ordered InP₀.₆As₀.₄ (Imm2) / PET-OMat-S (machine-learned potential) / B0 53 GPa
AgW3 (Fm-3m) / SevenNet-0 (machine-learned potential) (remark: doubtful: the cell is unstable against strain in DFT) / B0 269 GPa
AuCuSn₂ (P-3m1) / PET-OMAD-S (machine-learned potential) / B0 85 GPa
ordered InP₀.₅Sb₀.₅ (R3m) / PET-OMat-S (machine-learned potential) / B0 44 GPa
ordered Hf₀.₅Zr₀.₅Ge₀.₅Si₀.₅O₄ (I-4) / SevenNet-l3i5 (machine-learned potential) / B0 219 GPa
Cd2Zn2TeSe3 (R3m) / PET-OMAD-S (machine-learned potential) / B0 52 GPa
Mg2CdZn3O6 (P31m) / SevenNet-0 (machine-learned potential) / B0 119 GPa
Al4As3Sb (Pmm2) / PET-MAD-S 1.6 (machine-learned potential) / B0 62 GPa